{"formula": "TlMg5Ag4", "sg": "P4/mmm, no. 123", "case": "+1.5% biaxial strain in the (001) plane", "xc": "LDA", "near-Fermi-level density of states (DOS, window half-width ≈ 0.2 eV) [states/eV per atom]": 0.295}
{"formula": "Au3W", "sg": "Pmmn, no. 59", "case": "-0.75% uniaxial strain along [010]", "xc": "BLYP", "near-Fermi-level density of states (DOS, window half-width ≈ 0.2 eV) [states/eV per atom]": 1.250, "strain energy Es [meV atom⁻¹]": 0.334, "uniaxial tensile stress (negative in compression) [GPa]": -0.979}